DFT results

Crystal & Theory & Remark & Result \\
\hline
the gas-phase reaction CH2ICHO → CH2CO + HI & PBE0-D3(BJ) & not checked against measurements & enthalpy of reaction at 298 K 60.4 kJ/mol; ΔS_rxn (298 K, 1 bar) 131 J/(mol K) \\
the gas-phase oxidative addition Mo(CH2CHCH2)Cp(CO) + CH3CH2I → Mo(CH2CHCH2)(C2H5)CpI(CO) & PBE0-D3(BJ)//ωB97X-D3(BJ) & the same calculation in ωB97M-V missed its lab check on transition metals' reaction enthalpies & ΔH_rxn at 298 K -102.5 kJ/mol \\